{"formula": "α-cristobalite SiO2(101) surface with 4.9 single silanol groups per nm²", "case": "band of the symmetric Si-Cl stretch of Cl bonded to Si (mixed with the skeletal bend at Si bonded to C, two Cl and O; one mode per cell) at the reacting site after the step O-H* + Si(nPr)Cl3 → O-Si(nPr)Cl2* + HCl, in-plane cell area of 1.6 nm²", "xc": "rev-vdW-DF2", "remark": "not checked against measurements; the product may have lower forms; less sure, as it couples to atoms that were held", "infrared intensity per cell for polarization perpendicular to the surface [km/mol]": 7.2}